In2GeS (space group R-3m)
functional: DFT (PBEsol)
bulk modulus: 62 GPa